| Compound | Symmetry | Case | Method | Remark | Result |
|---|---|---|---|---|---|
| L12 PtCu3 | - | Si_Pt, 1/8 substitution | PBEsol | - | density of states within about 0.4 eV of the Fermi level 0.335 states/eV per atom |
| AuInSb | P3m1 | - | SOGGA | - | density of states within about 0.2 eV of the Fermi level 0.529 states/eV per atom; mean Fermi velocity 9.921 10⁵ m/s |
| Mg2GeO4 | Imma | Bi_Ge, with 12.5% bismuth | HSE06 | - | calculated gap between filled and empty levels 1.034 eV; net spin moment of the cell 1 μB; largest spin moment on one atom 0.182 μB |
| Ti3In2 | - | (10-11) film, film thickness ~8 Å, {411}-oriented with respect to the parent cubic axes, Al in place of the outermost In | PBEsol | - | mean distance to the nearest neighbour 2.717 Å; height between the outermost atoms 6.433 Å; distance from a replaced site to the nearest atom of the rest of the film 2.634 Å |
| BaPdGe3 | I4mm | (100) surface, 4.5 Å film | PBEsol | - | surface energy 0.8 J/m² |
| Cr2B | I4/mcm | (101) surface, 8.1 Å film | MACE-MPA-0 (machine-learned potential) | - | surface energy 3.2 J/m² |
| La2SnGe2 | P4/mbm | - | MS-PBEl | - | calculated band gap 0.0 eV |
| CaY3 | P-6m2 | (11-20) surface plane, 7.2 Å thick | HISS | - | density of states within about 0.2 eV of the Fermi level 1.253 states/eV per atom |
| Ga5AlAs4Sb2 | Pmm2 | V_As^{×} (site 2 of 4), supercell size: 24 atoms | vdW-DF-C09 | doubtful | net spin moment of the cell 0.329 μB; largest spin moment on one atom 0.059 μB |
| Ba2Rh | P-3m1 | - | r²SCAN+SOC | doubtful: it includes the strain energy of another functional's geometry | formation energy -0.2 eV per atom |
| LaPt4CuGa2 | R-3m | - | BEEF-vdW | doubtful: it includes the strain energy of another functional's geometry | formation energy -0.7 eV per atom |
| tetradymite-type Bi2Se2Te | - | Ge_Se, 1/14 substitution | HSE06+D3(BJ) | - | substitution energy 2.1 eV |
| Cs2Pt2NiSe4 | Fmmm | (110) surface plane, 8.5 Å thick | r²SCAN+rVV10 | - | surface energy 1.0 J/m² |
| YPdZnGe2 | I-4m2 | Zn_Pd^{×}, relative to the pure elements, supercell of 25 atoms | r²SCAN | - | formation energy 1.6 eV |
| Cu13Zn3 | P-6m2 | Ga substituting for Zn (site 1 of 2), 1 in 9 | BEEF-vdW | - | density of states within about 0.4 eV of the Fermi level 0.282 states/eV per atom |
| TaPtAl | F-43m | - | PBEsol | - | formation energy -0.7 eV per atom |